Crystal & Symmetry & System & Theory & Remark & Result \\
\hline
bixbyite In2O3 & Ia-3 & C on O's site next to interstitial H, net spin 0 μB at charge +3 and 1 μB at charge +2, in a metastable form at charge +3 & r²SCAN & it has rearranged away from the named sites; one charge is never the lowest (negative U); this method missed its lab check & (2+/3+) level relative to the valence band maximum 0.52 eV; (2+/3+) level's depth below the conduction band minimum 1.15 eV \\
BiSbTe$_{3}$ & P2/m & interstitial Zn, an ordered alloy & HSE06 & an unsure finite-size correction; a lower state may be missing; spin-orbit coupling matters here, and is left out; this method missed its lab check & (0/2+) level relative to the valence band maximum 0.42 eV; (0/2+) level's depth below the conduction band minimum 0.22 eV \\
O$_{3}$W & P2$_{1}$/c & Pt incorporated on the W sublattice & G0W0@r²SCAN + r²SCAN relaxation energies & spin-orbit coupling matters here, and is left out; less sure for a partly filled d or f shell; the host's gap is unsure; not converged with the cell's size; not checked against measurements & (2−/−) level relative to the valence band maximum 1.38 eV \\
an extra Rh atom in amorphous Nb2O5 & - & mean over cells' lowest sites & DD-PBE0 on r²SCAN geometries & not checked against measurements; a learned potential made the glass & (+/3+) level relative to the valence band maximum 2.96 eV; (−/+) level relative to the valence band maximum 3.71 eV \\
sapphire (Al$_{2}$O$_{3}$) & - & Si-Si pair ($\mathrm{Si_{Al}}$–$\mathrm{Si_{Al}}$), in its lowest form at each charge & DD-r²SCAN & the pair may not be bound; not checked against measurements & (2−/2+) level relative to the valence band maximum 7.78 eV; pressure coefficient of the energy separation from the VBM up to the (+2/-2) level 39 meV/GPa; pressure coefficient of the energy separation from the (+2/-2) level up to the CBM 11 meV/GPa \\
ferroelectric orthorhombic HfO$_{2}$ & - & Sr-Ti pair ($\mathrm{Sr_{Hf}}$–$\mathrm{Ti_{Hf}}$), in its lowest form at each charge & HSE06 & the pair may not be bound; its two charges lie on unlike sites or axes; not checked against measurements & (3−/2−) level relative to the valence band maximum 4.16 eV; pressure coefficient of the energy separation from the VBM up to the (-2/-3) level 23 meV/GPa; pressure coefficient of the energy separation from the (-2/-3) level up to the CBM -14 meV/GPa \\
cubic SrTiO3 & Pm-3m & Br on O's site & HSE06 + a hydrogenic model with r²SCAN's band mass & the host's gap is unsure; this method missed its lab check & (0/+) level relative to the valence band maximum 3.33 eV; (0/+) level's depth below the conduction band minimum 0.00 eV \\
rhodium interstitial in amorphous ZrSiO$_{4}$ & - & mean over cells' lowest sites & HSE06 on r²SCAN geometries & not checked against measurements; a learned potential made the glass & (2+/3+) level relative to the valence band maximum 1.91 eV; (+/2+) level relative to the valence band maximum 2.50 eV; (0/+) level relative to the valence band maximum 3.70 eV; (−/0) level relative to the valence band maximum 4.11 eV \\
GaAl3P4 & P-43m & interstitial Zn, an ordered alloy & r²SCAN with HSE06 band edges & a lower state may be missing; the guest may have taken a host atom's site & (0/2+) level relative to the valence band maximum 1.41 eV; (0/2+) level's depth below the conduction band minimum 0.90 eV \\
MgZn7Se8 & F-43m & Cr on Mg's site, an ordered alloy & DD-RSH-CAM & less sure for a partly filled d or f shell; this method missed its lab check & (0/+) level relative to the valence band maximum 0.47 eV; (0/+) level's depth below the conduction band minimum 2.73 eV; (−/0) level relative to the valence band maximum 2.99 eV; (−/0) level's depth below the conduction band minimum 0.21 eV \\
ordered Mg$_{0.5}$Zn$_{0.5}$Se & P$\bar{4}$m2 & Cr incorporated on the Mg sublattice, an ordered alloy & HSE06 & less sure for a partly filled d or f shell; the host's gap may be too narrow; this method missed its lab check & (0/+) level relative to the valence band maximum 0.76 eV; (0/+) level's depth below the conduction band minimum 2.19 eV; (−/0) level relative to the valence band maximum 2.56 eV; (−/0) level's depth below the conduction band minimum 0.38 eV \\
ordered Hf$_{0.5}$Zr$_{0.5}$O$_{2}$ & P$\bar{1}$ & La incorporated on the Hf sublattice, an ordered alloy & r²SCAN with HSE06 band edges + a polaron self-interaction correction & less sure for a partly filled d or f shell; a charge may not be stable; the host's gap may be too narrow; this method missed its lab check & (0/+) level relative to the valence band maximum 0.80 eV; (0/+) level's depth below the conduction band minimum 4.58 eV \\
C & Fd-3m & As on C's site next to Be on C's site, in its lowest form at each charge & HSE06 & - & (0/+) level relative to the valence band maximum 1.65 eV; pressure coefficient of the energy separation from the VBM up to the (+1/0) level 12 meV/GPa; pressure coefficient of the energy separation from the (+1/0) level up to the CBM -7 meV/GPa \\
wurtzite BeO & - & Li-vacancy pair ($\mathrm{Li_{Be}}$–$\mathrm{v_{Be}}$), in its lowest form at each charge & DD-r²SCAN & the pair may not be bound; not checked against measurements & (2−/−) level relative to the valence band maximum 3.66 eV; pressure coefficient of the energy separation from the VBM up to the (-1/-2) level 7 meV/GPa; pressure coefficient of the energy separation from the (-1/-2) level up to the CBM 44 meV/GPa \\
beta-Ga2O3 & C2/m & Zn on Ga's site next to a vacancy of O, in its lowest form at each charge & HSE06 & its two charges lie on unlike sites or axes; not checked against measurements & (−/+) level relative to the valence band maximum 3.17 eV; pressure coefficient of the energy separation from the VBM up to the (+1/-1) level -13 meV/GPa; pressure coefficient of the energy separation from the (+1/-1) level up to the CBM 59 meV/GPa \\
rutile SnO2 & P42/mnm & Fe on Sn's site, in its lowest form at each charge & DD-r²SCAN & not checked against measurements & (−/0) level relative to the valence band maximum 1.27 eV; pressure coefficient of the energy separation from the VBM up to the (0/-1) level 19 meV/GPa; pressure coefficient of the energy separation from the (0/-1) level up to the CBM 34 meV/GPa \\
quartz (O$_{2}$Si) & P3$_{2}$21 & Zr-Zr pair ($\mathrm{Zr_{Si}}$–$\mathrm{Zr_{Si}}$), net spin 0 μB at charge 0 and 1 μB at charge -1, in a metastable form at charge -1 & HISS & the same atoms are lower as another defect; the pair isn't bound at some charges; this method missed its lab check & (−/0) level relative to the valence band maximum 8.16 eV; (−/0) level's depth below the conduction band minimum 0.81 eV \\
cubic La$_{2}$O$_{3}$ & - & Ag incorporated on the La sublattice, on the 24d site with 6 O neighbours at a mean 2.45 Å & DD-RSH-CAM & less sure for a partly filled d or f shell; r2SCAN misplaces the host's 4f levels; the host's gap may be too wide & (4−/2−) level relative to the valence band maximum 5.70 eV; (4−/2−) level's depth below the conduction band minimum 0.52 eV \\
zinc blende AsB & - & interstitial Ar & r²SCAN with HSE06 band edges & the carriers may be the host's own; a lower state may be missing; not converged with the cell's size & (0/+) level relative to the valence band maximum 0.71 eV; (0/+) level's depth below the conduction band minimum 1.11 eV \\
interstitial Rh in organosilicate glass (SiCOH) where methyl groups number one-third of the Si atoms & - & mean over cells' lowest sites & PBEsol on r²SCAN geometries & not checked against measurements; the glass is a bond-switching model & (+/2+) level relative to the valence band maximum 0.78 eV; (0/+) level relative to the valence band maximum 1.69 eV; (−/0) level relative to the valence band maximum 3.90 eV \\
YAG (Al$_{5}$O$_{12}$Y$_{3}$) & Ia$\bar{3}$d & interstitial Ag & r²SCAN with HSE06 band edges & a lower state may be missing; less sure for a partly filled d or f shell; an unsure finite-size correction; the host's gap may be too narrow & (2+/3+) level relative to the valence band maximum 1.06 eV; (2+/3+) level's depth below the conduction band minimum 5.19 eV \\
PbZrO3 & Pbam & N on O's site, on the 4f site with 2 Zr neighbours at a mean 2.05 Å & HSE06 & an unsure finite-size correction; the host's gap is unsure; not checked against measurements & (2+/5+) level relative to the valence band maximum 1.22 eV; (2+/5+) level's depth below the conduction band minimum 2.71 eV \\
MgO & Fm$\bar{3}$m & Ga-Sc pair ($\mathrm{Ga_{Mg}}$–$\mathrm{Sc_{Mg}}$), in its lowest form at each charge & DD-r²SCAN & the pair may not be bound; not checked against measurements & (0/2+) level relative to the valence band maximum 6.58 eV; pressure coefficient of the energy separation from the VBM up to the (+2/0) level 29 meV/GPa; pressure coefficient of the energy separation from the (+2/0) level up to the CBM 36 meV/GPa \\
c-Si & - & Zn-C pair ($\mathrm{Zn_{Si}}$–$\mathrm{C_{i}}$), net spin 1 μB at charge +1 and 0 μB at charge 0 & DD-r²SCAN & it has rearranged away from the named sites; the same atoms are lower as another defect & (0/+) level relative to the valence band maximum 0.33 eV; (0/+) level's depth below the conduction band minimum 0.82 eV \\
cubic GaP & - & As incorporated on the Ga sublattice, in its lowest form at each charge & HSE06 & not checked against measurements & (0/+) level relative to the valence band maximum 1.15 eV; pressure coefficient of the energy separation from the VBM up to the (+1/0) level 17 meV/GPa; pressure coefficient of the energy separation from the (+1/0) level up to the CBM -37 meV/GPa \\
ordered AlSb$_{0.75}$As$_{0.25}$ & P$\bar{4}$3m & interstitial Si, an ordered alloy & DD-RSH-CAM & a lower state may be missing; spin-orbit coupling matters here, and is left out; a charge may not be stable; this method missed its lab check & (2−/0) level relative to the valence band maximum 1.44 eV; (2−/0) level's depth below the conduction band minimum 0.03 eV \\
α-TeO2 & P41212 & Pd on Te's site & G0W0@r²SCAN + r²SCAN relaxation energies & less sure for a partly filled d or f shell; a charge may not be stable; the carriers may be the host's own; the host's gap may be too narrow; a doubtful quasiparticle; not converged with the cell's size; not checked against measurements & (4−/3−) level relative to the valence band maximum 4.36 eV \\
Al2SbAs & P-4m2 & Ba on Al's site, an ordered alloy & G0W0@r²SCAN + r²SCAN+rVV10 relaxation energies & spin-orbit coupling matters here, and is left out; not converged with the cell's size; not checked against measurements & (0/+) level relative to the valence band maximum 0.25 eV \\
B4 OZn & - & Ir incorporated on the Zn sublattice, net spin 2 μB at charge +1 and 3 μB at charge 0 & HSE06 & - & (0/+) level relative to the valence band maximum 2.33 eV; (0/+) level's depth below the conduction band minimum 0.22 eV \\
BN & F-43m & vacancy of N, net spin 0 μB at charge +3 and 1 μB at charge +2 & HISS & this method missed its lab check & (2+/3+) level relative to the valence band maximum 1.02 eV; (2+/3+) level's depth below the conduction band minimum 5.63 eV \\
rutile (O$_{2}$Ti) & - & Ga incorporated on the Ti sublattice, net spin 1 μB at charge 0 and 0 μB at charge -1 & DD-r²SCAN & depends on the cell's size; the host itself traps this carrier about as well & (−/0) level relative to the valence band maximum 0.39 eV; (−/0) level's depth below the conduction band minimum 3.09 eV \\
Ga-atom interstitial in amorphous SiCN:H film material with hydrogen concentration of 21 at.% & - & mean over cells' lowest sites & r²SCAN & not checked against measurements; the glass is a bond-switching model; the guest binds to a flaw of the glass in some cells & (0/+) level relative to the valence band maximum 2.36 eV \\